DFT results

* In4S3Se3 (space group Pm, #6), nanosheet, 1L: r2SCAN+D3(BJ)-ATM+SOC (remark: doubtful: it includes the strain energy of another functional's geometry) formation energy -0.7 eV per atom
* MnV3 (space group Fm-3m, #225), (110) facet, thickness t = 4.1 Å: DFT (r2SCAN) surface energy γ 2.9 J/m²
* Zn2Cu4Y (space group I4/mmm, #139), (101) facet, thickness t = 3.9 Å: r2SCAN+SOC (remark: doubtful: it includes the strain energy of another functional's geometry) surface energy γ 1.6 J/m²
* rock-salt hafnium carbide (space group Fm-3m, #225), substitutional Au impurity at the Hf site (Au(Hf)), site fraction 1/16: optPBE-vdW electronic density of states near the Fermi level (within about 0.4 eV) 0.188 states/eV per atom
* ZrHf7Si2C4 (space group Cm, #8): DFT (PBEsol) v_L (polycrystal) 5.437 km s⁻¹, shear sound speed (polycrystalline) 3.151 km s⁻¹, Debye temperature Θ_D from the average sound velocity 420.3 K
* CrZnSnSe4 (space group Imma, #74), substitutional Au impurity at the Sn site (Au(Sn)), site fraction 1/4: DFT (r2SCAN) electronic density of states near the Fermi level (within about 0.4 eV) 0.307 states/eV per atom, near-E_F spin polarization 23.57 %, total magnetization of the cell 11.16 μB, largest single-site spin moment (m_max) 3.052 μB
* Ru3Pt5 (space group P4/mmm), (110) surface, 7.7 Å film: DFT (r2SCAN) mean nearest-neighbour (NN) spacing 2.585 angstrom, film thickness t from the outermost nuclear positions 5.734 angstrom, min. internuclear distance 2.506 angstrom
* Al3In2PAs4 (space group Cm, #8): r2SCAN+SOC (remark: doubtful: it includes the strain energy of another functional's geometry) formation energy -0.5 eV per atom
* PtRh2LaB (space group P4/mmm, #123): DFT (r2SCAN) unit-cell edge length a 4.319 angstrom, c lattice constant 4.254 angstrom
* TiSiGe (space group Fdd2, #43), (010) facet, thickness t = 8.6 Å: WC (remark: doubtful: it includes the strain energy of another functional's geometry) surface energy γ 2.0 J/m²
* AlGa7Te4Se4 (space group P3m1, #156), neutral Ga monovacancy (V(Ga)) (site 6 of 7), supercell size: 48 atoms: DFT (r2SCAN) (remark: doubtful: a label or description may not fit the structure that was computed) calculated energy gap between occupied and unoccupied states 0.000 eV
* AlFeCrHf (space group F-43m, #216), (110) facet, thickness t = 4.3 Å: mBEEF largest single-site spin moment (m_max) 3.208 μB